Simulation summary

1. Pt(111) surface carrying 11.2 adsorbed hydrogen atoms per nm², with no termination before adsorption, 0.80 nm² cell: r2SCAN+rVV10 (remark: from a provisional projection; r2SCAN+rVV10's magnetism here may be an artefact) mean ICOHP of the intact back bonds to Pt before the modification (surface Pt bonded to 1 H of the added atoms) -1.08 eV, mean ICOHP of the intact back bonds to Pt after the modification (surface Pt bonded to 1 H of the added atoms) -1.01 eV